First-principles data

formula  system  functional  remark  result
short-circuited TiN(111)/HfO2(001)/TiN(111) capacitor with a polar Pca2_1 film and Ti-terminated electrodes  8 cation planes thick, rock-salt TiN strained to fit the film, abrupt single-domain model, polarization counted from cubic fluorite, with 1/2 O removed and 1/2 N added for each outermost cation at its top interface, polarized toward the top interface, planes counted from the interface that the polarization points away from  r2SCAN+rVV10  not checked against measurements  polar cation–anion offset (out of plane, cation plane no. 2) 0.24 Å; polar cation–anion offset (out of plane, cation plane no. 3) 0.25 Å; polar cation–anion offset (out of plane, cation plane no. 4) 0.26 Å; polar cation–anion offset (out of plane, cation plane no. 5) 0.26 Å; polar cation–anion offset (out of plane, cation plane no. 6) 0.25 Å; polar cation–anion offset (out of plane, cation plane no. 7) 0.23 Å
short-circuited Ir(110)/ZrO2(001)/Ir(110) capacitor with a polar Pca2_1 film  8 cation planes thick, fcc Ir strained to fit the film, abrupt single-domain model, polarization counted from cubic fluorite, polarized from bottom to top, with one O moved from the film's outermost layer into the electrode at the top interface, one per 80 Å², neutral cell, planes counted from the interface that the polarization points away from  r2SCAN+rVV10  not checked against measurements; an electrode reconstructed; the defect may be spread over several sites  polar cation–anion offset (out of plane, cation plane no. 2) 0.31 Å; polar cation–anion offset (out of plane, cation plane no. 3) 0.32 Å; polar cation–anion offset (out of plane, cation plane no. 4) 0.32 Å; polar cation–anion offset (out of plane, cation plane no. 5) 0.32 Å; polar cation–anion offset (out of plane, cation plane no. 6) 0.33 Å; polar cation–anion offset (out of plane, cation plane no. 7) 0.34 Å
a shorted capacitor of polar (Pca21) HfO2 (111) between Ru(0001) electrodes  6 cation planes thick, hcp Ru strained to fit the film, abrupt single-domain model, polarization counted from cubic fluorite, with 1 O removed for each outermost cation at its top interface, polarized away from the top interface, planes counted from the interface that the polarization points away from  r2SCAN+rVV10  not checked against measurements  polar cation–anion offset (out of plane, cation plane no. 2) 0.19 Å; polar cation–anion offset (out of plane, cation plane no. 3) 0.19 Å; polar cation–anion offset (out of plane, cation plane no. 4) 0.19 Å; polar cation–anion offset (out of plane, cation plane no. 5) 0.19 Å; polar cation–anion offset (out of plane, cation plane no. 6) 0.24 Å